With r²SCAN+rVV10, we obtain for hexagonal NiV<sub>6</sub>Te<sub>6</sub> in P-62m a magnetic moment of 0.00 μB/atom. Calculations on rhombohedral PdVSe<sub>4</sub> in R-3m with r²SCAN (remark: the magnetic order is undecided) yield a magnetic moment of 0.19 μB/atom. Calculations on Fr2PtSb2 in Cmcm with r²SCAN+rVV10 yield a formation energy per atom of -0.56 eV atom⁻¹. Calculations on monoclinic MgTaO in Cm with r²SCAN yield a formation energy per atom of -1.94 eV atom⁻¹. Calculations on LiCr2N3 in Imm2 with GGA-PBEsol yield a ρ of 4.05 g/cm³, a signed distance to the hull of all other phases (positive above) of 125 meV/atom and a DOS(E<sub>F</sub>) of 0.42 per eV per atom. With r²SCAN+rVV10, we obtain for monoclinic Fe<sub>3</sub>Sb<sub>2</sub> in C2/m a formation energy per atom of 0.04 eV atom⁻¹. With r²SCAN, we obtain for monoclinic CaTi<sub>2</sub>VN<sub>4</sub> in P2/c a largest atom-resolved magnetic moment of 1.42 μ_B, a μ<sub>0M</sub> of 0.00 T, an absolute spin polarisation at the Fermi level of 0.00 % and a min(E<sub>non</sub>-FM) − E<sub>FM</sub> of -223 meV per magnetic atom. With r²SCAN, we obtain for monoclinic Al<sub>3</sub>NbO<sub>6</sub> in C2/c (treated as non-magnetic) a ρ of 4.51 g/cm³ and an E<sub>coh</sub> per atom of 6.50 eV atom⁻¹. With r²SCAN, we obtain for tetragonal Dy<sub>2</sub>MgS<sub>4</sub> in I-42d a V/N of 20.4 A^3/atom. Calculations on LuCo4Ge2 in P42/mnm (double counting: fixed, bands: r2scan, kelvin: 600) with r²SCAN+DMFT at 600 K with a fixed double counting, paramagnetic yield a band gap of the paramagnetic state from DMFT of 0.0 eV, a maximum single-axis long-lived local moment of the paramagnetic phase from DMFT of 0.28 μ_B and a largest instantaneous local magnetic moment along one axis from DMFT of 1.46 μ_B. Calculations on orthorhombic Nb<sub>2</sub>Mn<sub>4</sub>Al<sub>3</sub>C<sub>3</sub> in Cmcm with r²SCAN yield a formation energy per atom of -0.34 eV atom⁻¹. Calculations on the (10-10) surface of trigonal LiCaFeN<sub>2</sub> in P3m1 with r²SCAN (remark: may be polar) yield a surface energy σ of 1.18 J/m². Calculations on monoclinic RhVOF<sub>4</sub> in Pc with r²SCAN+U yield a V/N of 11.5 A^3/atom. Calculations on monoclinic Ti<sub>5</sub>NbC<sub>5</sub> in C2/m with r²SCAN yield a bulk modulus B of 235 GPa. Calculations on monoclinic Al<sub>4</sub>SiC<sub>2</sub> in Pm with r²SCAN yield a ρ of 2.88 g/cm³, a signed distance to the hull of all other phases (positive above) of 81 meV/atom and a DOS(E<sub>F</sub>) of 0.14 per eV per atom. With r²SCAN, we obtain for the (101) surface of tetragonal dicobalt silicide (Co<sub>2</sub>Si) in I4/mcm a surface energy σ of 2.06 J/m². Calculations on trigonal Cu<sub>2</sub>Ni<sub>3</sub>S<sub>4</sub> in P321 with r²SCAN+rVV10 yield a ρ of 5.66 g/cm³, a signed distance to the hull of all other phases (positive above) of 39 meV/atom and a DOS(E<sub>F</sub>) of 0.12 per eV per atom. Calculations on hexagonal AsTeCl in P6<sub>3</sub>mc with HSE yield a calculated band-gap energy of 1.77 eV. Calculations on orthorhombic MgFeGa in Pbcm with r²SCAN yield a V/N of 15.3 A^3/atom. With r²SCAN+rVV10, we obtain for tetragonal Nb<sub>2</sub>SiO<sub>7</sub> in P4<sub>2</sub>/mcm a V/N of 19.5 A^3/atom. Experiment gives HfN (Fm-3m) a work function of 3.7 eV. With r²SCAN, we obtain for the (10-10) surface of hexagonal hafnium nitride (HfN) in P6<sub>3</sub>/mmc a work function Φ of 3.28 eV. Calculations on W2O5 in P-3m1 with r²SCAN+U yield a V/N of 20.7 A^3/atom. Calculations on orthorhombic copper metasilicate (CuSiO<sub>3</sub>) in Pmma with HSE yield a largest atom-resolved magnetic moment of 0.77 μ_B and a μ<sub>0M</sub> of 0.18 T. Calculations on monoclinic SrMgHf<sub>2</sub>O<sub>6</sub> in P2<sub>1</sub>/m (treated as non-magnetic) with r²SCAN+U yield a formation energy per atom of -3.59 eV atom⁻¹.